With r2SCAN, we obtain for Ba2Ca(BO3)2 in No. 12 a density at 300 K of 4.64 g/cm3, a static bulk modulus B0 of 79 GPa, a modulus of hydrostatic compression at a temperature of 0 K of 76 GPa, a modulus of hydrostatic compression at a temperature of 300 K of 73 GPa, a Cp at 300 K of 196 J/(mol K) and a specific heat (300 K) of 0.453 kJ/(kg K).